Calculated properties

reaction CH₂SH(g) + e⁻ → H₂CS(g) + H⁻(g), parent molecule: sulfanylmethyl radical by PBE0-D3(BJ)//ωB97X-D3(BJ) (remark: not checked against measurements) → 0 K thermochemical threshold energy 1.42 eV
gas-phase ion-pair formation e⁻ + 2-C4F6 → CF3CC⁻ + CF3⁺ + e⁻, parent molecule: hexafluoro-2-butyne by B2GP-PLYP-D3(BJ)//ωB97X-D3(BJ) (remark: not checked against measurements) → 0 K thermochemical threshold energy 10.36 eV
negative-ion formation pathway Sc(OH) + e⁻ → OH⁻ + Sc in the gas phase by ωB97M-V//ωB97X-D3(BJ) (remark: not checked against measurements; spin-contaminated) → 0 K thermochemical threshold energy 3.13 eV
gas-phase dissociative ionization e⁻ + Rh(C4H6) → Rh + 1,3-C4H6⁺ + 2 e⁻, ligand: butadiene by ωB97M-V//ωB97X-D3(BJ) (remark: not checked against measurements; a ground state's spin is unsure; an atom's spin-orbit lowering may be too small) → 0 K thermochemical threshold energy 10.85 eV
dissociative ionization of gas-phase MoO₂Cl₂(OH₂) by electron impact to give MoOCl₂(OH₂)⁺ + O + 2e⁻ by r2SCAN-D4//ωB97X-D3(BJ) (remark: not checked against measurements) → 0 K thermochemical threshold energy 13.74 eV
gas-phase DEA channel Ni(CO)₂(py) + e⁻ → Ni(CO)₂⁻ + py, py: pyridine by r2SCAN-D4//ωB97X-D3(BJ) (remark: not checked against measurements; the double hybrid and the other functionals disagree) → 0 K thermochemical threshold energy 0.54 eV
gas-phase dissociative ionization e⁻ + HfF(NMe2)2 → HfF(NMe2) + NMe2⁺ + 2 e⁻ by ωB97M-V//ωB97X-D3(BJ) (remark: not checked against measurements; a ground state's spin is unsure; the ion is taken intact, though it has a lower isomer) → 0 K thermochemical threshold energy 12.54 eV
dissociative ionization of gaseous Ru(CO)₂(NH₃) by electron impact to give Ru(CO)(NH₃) + CO⁺ + 2 e⁻ by CCSD(T)//ωB97X-D3(BJ) (remark: not checked against measurements) → 0 K thermochemical threshold energy 16.12 eV
gas-phase dissociative ionization e⁻ + SiF(NMe2) → SiF + NMe2⁺ + 2 e⁻ by ωB97M-V//ωB97X-D3(BJ) (remark: not checked against measurements; a ground state's spin is unsure; the ion is taken intact, though it has a lower isomer) → 0 K thermochemical threshold energy 13.03 eV
electron-induced heterolytic cleavage SiHBrI → SiBrI⁺ + H⁻ in the gas phase by CCSD(T)//ωB97X-D3(BJ) (remark: not checked against measurements) → 0 K thermochemical threshold energy 10.28 eV
electron-induced loss of a singly charged oxygen cation from gas-phase CrOF₃ leaving neutral CrF₃ and 2 free electrons by ωB97M-V//ωB97X-D3(BJ) (remark: not checked against measurements; unsure, as CCSD(T) disagrees) → 0 K thermochemical threshold energy 17.19 eV
electron-induced loss of a singly charged hydrogen cation from gas-phase HSO₂ leaving neutral SO₂ and 2 free electrons by ωB97M-V//ωB97X-D3(BJ) (remark: not checked against measurements) → 0 K thermochemical threshold energy 14.17 eV
electron-induced loss of a singly charged oxygen cation from gas-phase RuO₃F leaving neutral RuO₂F and 2 free electrons by PBE0-D3(BJ)//ωB97X-D3(BJ) (remark: not checked against measurements) → 0 K thermochemical threshold energy 17.03 eV
Br atom elimination from GaF₂Br upon gas-phase electron capture to leave the GaF₂⁻ anion by r2SCAN-D4//ωB97X-D3(BJ) (remark: not checked against measurements) → 0 K thermochemical threshold energy 0.78 eV
gas-phase dissociative ionization e⁻ + Ru(EtCp)Et(CO) → Ru(EtCp)Et⁺ + CO + 2 e⁻ by ωB97M-V//ωB97X-D3(BJ) (remark: not checked against measurements) → 0 K thermochemical threshold energy 8.42 eV
gas-phase dissociative electron attachment e⁻ + InMe(OH)2 → InMe(OH) + OH⁻ by PBE0-D3(BJ)//ωB97X-D3(BJ) (remark: not checked against measurements) → 0 K thermochemical threshold energy 2.00 eV
gas-phase ion-pair formation e⁻ + SiMe(OEt)2 → Si(OEt)2⁺ + CH3⁻ + e⁻ by PBE0-D3(BJ)//ωB97X-D3(BJ) (remark: not checked against measurements) → 0 K thermochemical threshold energy 10.07 eV
gas-phase dissociative ionization e⁻ + AcOtBu → tBu⁺ + OAc + 2 e⁻, parent molecule: tert-butyl acetate by PBE0-D3(BJ)//ωB97X-D3(BJ) → 0 K thermochemical threshold energy 10.18 eV
electron-induced heterolytic cleavage MoO₂(OH) → MoO(OH)⁺ + O⁻ in the gas phase by B2GP-PLYP-D3(BJ)//ωB97X-D3(BJ) (remark: not checked against measurements) → 0 K thermochemical threshold energy 13.00 eV
H atom elimination from W(O)H₂ upon gas-phase electron capture to leave the W(O)H⁻ anion by ωB97M-V//ωB97X-D3(BJ) (remark: not checked against measurements) → 0 K thermochemical threshold energy 1.87 eV
the gas-phase dissociative ionization e⁻ + TiCl4(NH3) → TiCl4 + NH3⁺ + 2 e⁻ by PBE0-D3(BJ)//ωB97X-D3(BJ) (remark: not checked against measurements) → 0 K thermochemical threshold energy 10.69 eV
gas-phase dissociative ionization e⁻ + MoCp2(NH2) → MoCp(NH2) + Cp⁺ + 2 e⁻ by r2SCAN-D4//ωB97X-D3(BJ) (remark: not checked against measurements) → 0 K thermochemical threshold energy 11.54 eV
electron-impact fragmentation of ICN gas into the anion CI⁻ and the atomic cation N⁺, parent molecule: cyanogen iodide by r2SCAN-D4//ωB97X-D3(BJ) (remark: not checked against measurements) → 0 K thermochemical threshold energy 20.95 eV
gas-phase dissociative electron attachment e⁻ + Si(OH)(OMe)2 → Si(OMe)2 + OH⁻ by CCSD(T)//ωB97X-D3(BJ) (remark: not checked against measurements) → 0 K thermochemical threshold energy 1.58 eV